First-principles data

Q: What does WC give for MgO3Zn2 in I4/mmm (+0.75% isotropic strain within the (001) plane)?
A: The cell volume per atom is 9.8 Å³/atom.

Task: estimate the vdW-DF3-opt2 result for AlBaGeZn2 in I4mm.
Answer: cell volume per atom 21.7 Å³/atom